Within HSE06 on r2SCAN geometries, Rh_i in amorphous GeS2 (q = +1, mean over supercells) (remark: not checked against measurements; a learned potential made the glass; the guest binds to a flaw of the glass in some cells; the glass settles at the lowest site, which raises the barrier) is found to have an effective migration barrier over 10 Å, measured from the lowest site of 2.29 eV.